Calculated properties

## a-InGaZnO4 obtained at a quenching rate of 270 K ps⁻¹, O atom (bonded to 2 In and 1 Zn; 3.90 Å from the defect) at interstitial H (charge -1; as a hydroxyl; nearest metals Zn at 2.6 Å, In at 2.6 Å, In at 2.7 Å, Ga at 3.0 Å and In at 3.4 Å)
HSE06 on r²SCAN geometries results
remark: such values missed their lab check; a learned potential made the glass; metals trap two of the electrons, and in HSE06 such forms are almost never as stable as charge +1
C_Q(¹⁷O): 5.17 MHz